formula  space group  system  method  electron affinity [eV]  observed
InGaAl2N4(11-20)  No. 156  slab thickness = 6.5 Å  HSE06@PBE  3.80  -
GeSiN2O(0 0 1)  No. 4  slab thickness = 9.7 Å  DFT (PBE)  3.92  -
2H-SnS2  P-3m1  sheet, 2 layers  PBE+D3(BJ)  5.20  SnS2 (P-3m1): electron affinity 4.16 eV (single crystal, 300 K, slight surface contamination, possible band bending, XPS and IPES)
PdTeSe(11-20)  No. 156  slab thickness = 3.9 Å  DFT (PBE)  4.06  -